Simulation summary

We ran LC-ωPBE-D3(BJ)/SMD//B3LYP-D4 on the cleavage of the Si–O bond by HF in water for the Si(OSiH$_{3}$)F$_{2}$-OSiH$_{3}$ cluster model of SiO$_{2}$ (no further explicit waters, etchant at 1 mol/L, associative path) (remark: this method missed its lab check) and found that its ΔG‡ at 25 °C (maximum rise in G from the reactants or any prior minimum) is 109.6 kJ mol⁻¹ and its log10 of the Eyring rate constant per bond (s⁻¹) at 25 °C and 1 M etchant is -6.4.
We ran RPBE on r2SCAN+rVV10 geometries on a shorted capacitor of polar (Pca21) Hf0.5Zr0.5O2 (111) between Ir(111) electrodes (8 cation planes thick, ordered alloy, fcc Ir strained to fit the film, abrupt single-domain model, polarization counted from cubic fluorite) (remark: the same calculation in HSE06 missed its lab check) and found that its E$_{C}$ − E$_{F}$ at the interface that the polarisation points away from is 1.94 eV, its n-type SBH (polarization into the interface) is 2.07 eV, its Schottky barrier for holes Φ$_{Bp}$ (P away from the contact) is 2.19 eV and its hole SBH at the interface on the head side of the polarization vector is 2.06 eV.
When inward fluorine diffusion at MoSi$_{2}$(112) (tetragonal phase, Si-terminated) (F areal density 1.2 nm⁻², from the energetically preferred site in the top 2.15 Å to that 2.15–4.3 Å below the surface) is calculated with rev-vdW-DF2 + harmonic transition-state theory (remark: not checked against measurements; a host atom moved far off its site), the log₁₀(k/s⁻¹) at 200 °C is -17.7, the log₁₀(k/s⁻¹) at 300 °C is -12.3 and the log₁₀(k/s⁻¹) at 400 °C is -8.6.
We ran rev-vdW-DF2 on the transition state for H diffusion into Ir(111) (10.3 hydrogen adatoms per square nanometer (6 per cell), all left on the surface but the most weakly bound, which is between its best surface site and its best buried site no deeper than 2.15 Å) (remark: the saddle leads to a state with another adatom moved) and found that its maximum host displacement Δr$_{max}$ due to all H atoms in the cell is 0.44 Å and its substrate deformation energy per supercell caused by all its H atoms is 0.89 eV.
When a contact between two silicon-terminated (111) faces of fluorite-phase CoSi$_{2}$ with 27.8 oxygen atoms per square nanometer in between (written bottom/top, close-packed rows ∥, the two leads aligned with each other) is calculated with RPBE (remark: the same calculation in r2SCAN missed its lab check; an idealized interface; the parted faces rebuild; a lower structure may exist), the work of separation at the weakest cut is 0.74 J/m^2.
When the gas-phase dissociative ionization e⁻ + HfCl3(StBu) → HfCl3⁺ + StBu + 2 e⁻ is calculated with B2GP-PLYP-D3(BJ)//ωB97X-D3(BJ) (remark: not checked against measurements), the thermochemical onset at 0 K is 11.84 eV.
When the gas-phase dissociative electron attachment e⁻ + SiMe3Et → SiMe3 + C2H5⁻ is calculated with B2GP-PLYP-D3(BJ)//ωB97X-D3(BJ) (remark: not checked against measurements), the thermochemical onset at 0 K is 4.02 eV.
We ran transition-state theory on optB88-vdW//r2SCAN+rVV10 (no better than guessing on published processes) on the initial uptake of bis(cyclopentadienyl)dimethylhafnium with no inhibitor on bare Cu(111) versus hydroxylated monoclinic ZrO2(-111), with 4.5 bridging OH per nm² (precursor at 10 Pa) (remark: r2SCAN+rVV10 missed its lab check on sticking probabilities; first steps on ideal surfaces, not a film's selectivity; the limits are for a further step that takes 1 s or no time; this approach missed its lab check on selectivity; uptake on Cu(111) may be too high) and found that its lower bound on the base-10 logarithm of the uptake rate on Cu(111) relative to ZrO$_{2}$ at 150 °C is -11.8, its lower bound on the base-10 logarithm of the uptake rate on Cu(111) relative to ZrO$_{2}$ at 250 °C is -10.7, its lower bound on the base-10 logarithm of the uptake rate on Cu(111) relative to ZrO$_{2}$ at 350 °C is -9.2, its upper bound on log10 of the uptake-rate ratio, Cu(111) to ZrO$_{2}$, at 150 °C is -6.1, its upper bound on log10 of the uptake-rate ratio, Cu(111) to ZrO$_{2}$, at 250 °C is -5.8 and its upper bound on log10 of the uptake-rate ratio, Cu(111) to ZrO$_{2}$, at 350 °C is -5.1.
We ran r2SCAN with a full core hole on an O atom (neighbours Ga at 1.91 Å (which has 4 O), Ga at 1.96 Å (5 O), Ga at 1.97 Å (3 O), In at 2.47 Å (6 O); 3.25 Å from the defect) at an O vacancy (charge 0; the missing O was bonded to 1 Ga and 3 Zn; nearest metals Ga at 1.5 Å, Zn at 1.5 Å, Zn at 2.6 Å, Zn at 2.7 Å and Ga at 3.6 Å) in amorphous form of InGaZnO$_{4}$ (remark: such values missed their lab check; a learned potential made the glass) and found that its E$_{onset}$(with defect) − E$_{onset}$(without defect) for the same atom's O K-edge absorption is -0.12 eV and its O K-edge absorption centroid shift relative to the same atom without the defect is -0.06 eV.
When the gas-phase dissociative ionization e⁻ + Si(allyl)H3 → SiH3 + allyl⁺ + 2 e⁻ is calculated with r2SCAN-D4//ωB97X-D3(BJ) (remark: not checked against measurements), the thermochemical onset at 0 K is 10.97 eV.
We ran rev-vdW-DF2 on r2SCAN+rVV10 geometries on the reaction Si-O + NH3 → Si-NH2 + H-O of one molecule with one Si-O bond in amorphous Si$_{4}$O$_{5}$N$_{2}$ network (one representative site, d(Si–O) = 1.61 Å, ∠Si–O–Si = 131°, attacked Si bound to 3 O + 1 N, leaving O to 2 Si) (remark: the same calculation in r2SCAN+rVV10 missed its lab check on reaction energies; a learned potential made the glass; the attacked bond doesn't fully break) and found that its ΔE$_{rxn}$ (vs. free molecule + empty glass, negative = favourable) is 1.84 eV.
When gaseous InMe(dmp) (name: (3-dimethylaminopropyl)(methyl)indium) is calculated with binary-encounter-Bethe (BEB) theory on Hartree-Fock orbitals with an ωB97M-V threshold (remark: not checked against measurements), the Maxwellian electron-impact ionization rate coefficient at T$_{e}$ = 2 eV is 1.8e-15 m³/s, the Maxwellian electron-impact ionization rate coefficient at T$_{e}$ = 3 eV is 8.2e-15 m³/s, the Maxwellian electron-impact ionization rate coefficient at T$_{e}$ = 5 eV is 3.8e-14 m³/s and the Maxwellian electron-impact ionization rate coefficient at T$_{e}$ = 10 eV is 1.7e-13 m³/s.
We ran r2SCAN+rVV10 on the Cu(110) surface carrying 1.4 adsorbed nitrogen atoms per nm², with no termination before adsorption (lateral cell area of 0.72 nm²) (remark: this method missed its lab check on level shifts) and found that its E$_{vac}$ − E$_{F}$ is 4.72 eV and its work function change upon surface modification is 0.17 eV.
When the formation of the TaH$_{2}$⁺/F⁻ ion pair in electron collisions with free TaH$_{2}$F molecules is calculated with CCSD(T)//ωB97X-D3(BJ) (remark: not checked against measurements), the thermochemical onset at 0 K is 10.92 eV.
We ran binary-encounter-Bethe (BEB) theory on Hartree-Fock orbitals with an ωB97M-V threshold on gaseous EtCOOH (name: propionic acid) (remark: not checked against measurements) and found that its electron energy at the ionization cross section maximum is 88 eV.
We ran harmonic transition-state theory on optB88-vdW//rev-vdW-DF2 on the reaction Mo(N(CH3)2)4* + O* → Mo(CH3NCH2)(N(CH3)2)3* + OH* on Mo(110) (remark: the same calculation in rev-vdW-DF2 missed its lab check on barriers) and found that its log10 of the forward rate constant in s⁻¹ at 200 °C, per site at unit coverages is 0.5, its log10 of the forward rate constant in s⁻¹ at 300 °C, per site at unit coverages is 2.8, its log10 of the forward rate constant in s⁻¹ at 400 °C, per site at unit coverages is 4.4 and its log10 of the reverse reaction rate per site in s⁻¹ at unit coverages and 300 °C is 2.4.
When the gas-phase reaction Rh(EtCp)(CO)2 → Rh(CO)2 + EtCp is calculated with r2SCAN-D4//PBE0-D3(BJ) (remark: not checked against measurements), the enthalpy change for the reaction at 298 K is 358.2 kJ mol⁻¹.
We ran r2SCAN+rVV10 on the reaction MoOF4 → MoOF3* + F* on a-Ta$_{2}$O$_{5}$ (4.7 OH/nm²) (lateral cell area: 1.27 nm²) (remark: one patch of a glass that a learned potential made; the slab has a lower form) and found that its Mo–O separation at the saddle point for the bond that forms is 1.90 Å, its F–Ta separation at the saddle point for the bond that forms is 1.94 Å, its d$_{TS}$(Mo–F) of the bond cleaved in the reaction is 2.89 Å and its lower limit of the transition-state imaginary frequency is 56 cm^-1.
When S on the Cu site at the (101)[010] symmetric tilt grain boundary in θ-CuAl$_{2}$ (one impurity atom per 0.92 nm²) is calculated with RPBE (remark: not checked against measurements; a lower structure of the clean boundary exists; the solute relaxes over 1 Å off that site), the segregation energy at the most stable site, relative to a substitutional site in bulk CuAl$_{2}$ (negative = favorable segregation) is -0.52 eV.
When a Ta atom (in C12H29N3Ta; bonded to 3 N, and to 2 Si and Ti of the surface) of reacted Ta(NtBu)(NEt2)3 (split into C12H29N3Ta (on Si and Ti) and C4H10N (on Si and Ti)) on clean C54-TiSi$_{2}$(001) (surface concentration Γ = 0.64 nm⁻²) is calculated with PBEsol ΔSCF on r2SCAN+rVV10 geometries (remark: its lab check passed, but had no case like this; the thin slab distorts; the surface is metastable, as it has a lower form; its calibration, in a metal, may not carry over; other products may be lower; less sure for a transition metal in a compound), the Fermi-referenced Ta 4f7/2 XPS binding energy calibrated to a single measured peak is 23.10 eV.
When an O atom (bonded to 1 In and 3 Zn at 1.99 to 2.08 Å) in amorphous In-Zn-O with In:Zn = 1:5 (undefected host, quenched structure no. 1) is calculated with r2SCAN with semicore states (remark: such values missed their lab check; a learned potential made the glass), the ¹⁷O C_Q is -2.72 MHz.
When a dangling bond of Si3≡C• type near the Al$_{2}$O$_{3}$/4H-SiC(0001) interface (1.0 Å into the 4H-SiC from interface 2, the C face, (000-1), of 4H-SiC against Al2O3, total charge 0, reaction: among the atoms of C• + H2, a step that breaks C-H and Al-H and forms C-H, Al-H and Al-H) is calculated with HSE (remark: one path at one site in one model; a more direct path may be much lower; the dangling bond's spin starts on another atom; an end point may not be fully relaxed; more than one step, with one saddle converged; this method missed its lab check), the E$_{TS}$ − E$_{FS}$ is 0.82 eV.
When the reaction 2 As (top layer) → As2(g) + a dimer vacancy (desorption of a group V dimer) at the two atoms of one dimer (bare As and bare As) on clean strained Si(001)-(2×1), ε$_{∥}$ = +3.0% (2.51 nm² slab cell) is calculated with r2SCAN+rVV10 (remark: not checked against measurements), the reaction energy ΔE$_{r}$ to the isolated products is 5.34 eV.
We ran r2SCAN with HSE06 band edges on Hf on the Si site in β-Si$_{3}$N$_{4}$ [P6$_{3}$/m, no. 176] (remark: such peaks were too low in GaN) and found that its peak emission energy E$_{em}$ for hole capture at charge -1 (if radiative) is 3.55 eV.
We ran r²SCAN on P_Pt at the (111) intrinsic stacking fault in Pt [Fm$\bar{3}$m, no. 225] and found that its QTAIM charge of P in the site adjacent to the fault plane is 0.50 e, its d$_{NN}$(P), site closest to fault plane is 2.288 Å, its net atomic charge of P from Bader analysis, far from the fault is 0.44 e, its nearest-neighbor distance of P far from the fault is 2.281 Å and its relaxation volume at a bulk-like site far from the fault plane is 1.6 Å³.
We ran r²SCAN on an O vacancy in amorphous In-Zn oxide (In:Zn = 1:1) (mean over O sites bonded to 3 In) (remark: a learned potential made the glass; not checked against measurements) and found that its energy relative to the average O site, charge +2 is 0.09 eV.
We ran r²SCAN on a Ga atom (neighbours O at 1.84, 1.86 and 1.97 Å; nearest metal Zn at 3.02 Å; 1.81 Å from the defect) with the most spin in its sphere at an O vacancy (charge +1; the missing O was bonded to 2 Ga and 1 Zn; nearest metals Ga at 1.8 Å, Zn at 2.0 Å, Ga at 2.7 Å, Ga at 3.2 Å and Ga at 3.7 Å) in amorphous Ga-Zn-O with Ga:Zn = 5:1 (remark: a learned potential made the glass; this form is never the stable one in HSE06) and found that its s-channel spin population in the atom's projector augmented-wave sphere is 0.133 electrons, its atomic p spin population (PAW sphere) is 0.108 electrons and its d-orbital spin population in the atom's PAW sphere is 0.002 electrons.
We ran r2SCAN+rVV10 on one Kr atom in SiO$_{2}$ glass with six Si atoms per OH group (represented by Si$_{36}$O$_{75}$H$_{6}$) (single-cell bottleneck in a ring containing 7 silicon and 7 oxygen atoms, center-to-nearest-atom distance 2.16 Å in the pristine glass, closest approach 2.75 Å between Kr and O, evaluated at the transition state) (remark: the glass is a bond-switching model) and found that its atoms-in-molecules (AIM) charge on krypton is 0.02 e, its largest atomic displacement u$_{max}$ (glass atoms only) is 0.75 Å and its strain energy of the glass network is 0.67 eV.
When the gas-phase dissociation SiCl(OMe) → SiCl + OCH3 is calculated with r2SCAN-D4//ωB97X-D3(BJ) (remark: not checked against measurements), the bond dissociation energy (BDE) at 0 K is 4.55 eV.
We ran r²SCAN on the jump of one solute Nb atom into a neighboring Rh vacancy in Rh [Fm-3m] (2.69 Å jump with fractional vector 0, 0.5, 0.5) (remark: not checked against measurements) and found that its migration energy E$_{m}$ is 1.56 eV.
We ran binary-encounter-Bethe (BEB) theory on Hartree-Fock orbitals with an ωB97M-V threshold on gaseous Ti(NEtMe)2 (name: bis(ethylmethylamido)titanium) (remark: not checked against measurements; Hartree-Fock's electronic state may differ from DFT's) and found that its total cross section for ionization by electron impact at 8 eV is 0.429 Å², its total cross section for ionization by electron impact at 10 eV is 1.12 Å², its total cross section for ionization by electron impact at 12 eV is 2.07 Å², its total cross section for ionization by electron impact at 15 eV is 4.24 Å², its total cross section for ionization by electron impact at 20 eV is 9.41 Å² and its total cross section for ionization by electron impact at 30 eV is 17.1 Å².
We ran HSE06 on r2SCAN geometries on a Ga atom (bonded to 4 O; 3.04 Å from the defect) at an O vacancy holding two H (charge +2; as one H on metal and a hydroxyl; the missing O was bonded to 2 Ga and 1 Zn; nearest metals Ga at 1.8 Å, Ga at 1.9 Å, Zn at 2.3 Å, Zn at 2.7 Å and Zn at 3.6 Å) in amorphous Ga-Zn-O with Ga:Zn = 1:2 (remark: such values missed their lab check; a learned potential made the glass) and found that its ⁷¹Ga NMR quadrupolar coupling parameter C_Q is 12.4 MHz.